First-principles data

tetragonal BaMg2Sn2 (P4/nmm) was studied in DFT (r2SCAN), where its unscreened intraband plasma energy equals 3.04 eV, its smallest principal value of unscreened ħω_p equals 0.63 eV, its energy of the lowest plasmon mode equals 11.17 eV, its fraction of incident sunlight absorbed by an opaque specimen equals 52 %, its visible light transmittance of a 10 nm film equals 20 % and its width of the energy range where the principal components of Re ε differ in sign equals 0.24 eV.
Within DFT (r2SCAN), tetragonal IrPt2Ti (P4/mmm) is found to have an unscreened intraband plasma energy of 4.61 eV, a smallest principal value of unscreened ħω_p of 4.37 eV, a fraction of incident sunlight absorbed by an opaque specimen of 38 %, a visible light transmittance of a 10 nm film of 8 %, a width of the energy range where the principal components of Re ε differ in sign of 0.00 eV and a ⟨ε_2^inter⟩ (800–2500 nm) of 30.
tetragonal Ga4La2PdZn3 (P-4m2) was studied in DFT (r2SCAN), where its unscreened intraband plasma energy equals 4.63 eV, its smallest principal value of unscreened ħω_p equals 4.21 eV, its energy of the lowest plasmon mode equals 13.18 eV, its −Re(ε)/Im(ε) at a wavelength of 633 nm equals 0.27, its fraction of incident sunlight absorbed by an opaque specimen equals 38 % and its visible light transmittance of a 10 nm film equals 23 %.
Ir5Pt (Cmmm) was studied in DFT (r2SCAN), where its unscreened intraband plasma energy equals 8.32 eV, its smallest principal value of unscreened ħω_p equals 7.69 eV, its −Re(ε)/Im(ε) at a wavelength of 633 nm equals 0.67, its fraction of incident sunlight absorbed by an opaque specimen equals 20 %, its visible light transmittance of a 10 nm film equals 10 % and its width of the energy range where the principal components of Re ε differ in sign equals 0.00 eV.
Within DFT (r2SCAN), cubic O6Ra2RuSr (Fm-3m) is found to have an unscreened intraband plasma energy of 0.72 eV, an energy of the lowest plasmon mode of 0.70 eV, a width Δ(ħω) of the transparency band above the plasmon of 0.37 eV, a fraction of incident sunlight absorbed by an opaque specimen of 78 %, a visible light transmittance of a 10 nm film of 67 % and a ⟨ε_2^inter⟩ (800–2500 nm) of 1.9.
monoclinic AgPt3Y4 (Pm) was studied in DFT (r2SCAN), where its unscreened intraband plasma energy equals 3.49 eV, its smallest principal value of unscreened ħω_p equals 2.83 eV, its energy of the lowest plasmon mode equals 12.18 eV, its −Re(ε)/Im(ε) at a wavelength of 633 nm equals 0.12, its fraction of incident sunlight absorbed by an opaque specimen equals 43 % and its visible light transmittance of a 10 nm film equals 36 %.
tetragonal InPd2Zn (P4/mmm) was studied in DFT (r2SCAN), where its unscreened intraband plasma energy equals 7.74 eV, its smallest principal value of unscreened ħω_p equals 7.39 eV, its energy of the lowest plasmon mode equals 11.99 eV, its −Re(ε)/Im(ε) at a wavelength of 633 nm equals 2.0, its fraction of incident sunlight absorbed by an opaque specimen equals 26 % and its visible light transmittance of a 10 nm film equals 60 %.
trigonal H2SY2 (P-3m1) was studied in DFT (r2SCAN), where its unscreened intraband plasma energy equals 3.55 eV, its smallest principal value of unscreened ħω_p equals 3.28 eV, its energy of the lowest plasmon mode equals 14.22 eV, its fraction of incident sunlight absorbed by an opaque specimen equals 55 %, its visible light transmittance of a 10 nm film equals 45 % and its width of the energy range where the principal components of Re ε differ in sign equals 0.00 eV.